r²SCAN+rVV10 predicts that a SrHfO$_3$-based perovskite alloy with 1 Nb on the Hf sublattice and 1 N on the O sublattice per 8 formula units (lowest-energy configuration found, zero stress, space group P1, pseudocubic axes with a ≤ b ≤ c) (remark: not checked against measurements; includes local shifts around the defects) has a mean polar displacement of Hf along a of 0.003 Å, a mean polar displacement of Hf along b of 0.001 Å and a mean polar displacement of Hf along c of 0.015 Å.

r2SCAN meta-GGA predicts that B bound to the Si vacancy in cubic RuSi (ruthenium monosilicide) (Pm$\bar{3}$m) (remark: not checked against measurements) has a log10 of the vacancies per host atom needed to trap half of the B (100 °C) of -20.3, a log10 of the vacancies per host atom needed to trap half of the B (400 °C) of -11.7 and a log10 of the vacancies per host atom needed to trap half of the B (800 °C) of -7.7.

HISS + transition-state theory with a kT/h prefactor predicts that a threefold-coordinated C atom with one dangling bond and three Si neighbours, near the interface between Al$_2$O$_3$ and 4H-SiC(0001) (1.0 Å into the 4H-SiC from interface 2, the C face, (000-1), of 4H-SiC against Al2O3, total charge 0, reaction: C-H → bare C + H in a nearby bond) (remark: one path at one site in one model; the bonds that change differ from those named; the same calculation in HSE06 missed its lab check) has a log10 of the zero-point-corrected forward rate per second (at 125 °C) of -27.0 and a log10 of the zero-point-corrected forward rate per second (at 400 °C) of -10.5.

optB88-vdW//rev-vdW-DF2 predicts that the reaction H2* → 2 H* on Si-terminated C54-TiSi2(111) (remark: the same calculation in rev-vdW-DF2 missed its lab check; DFT didn't follow the whole path) has an activation barrier from the adsorbed reactant of 0.32 eV and an energy of the transition state relative to the gas-phase reactant of 0.25 eV.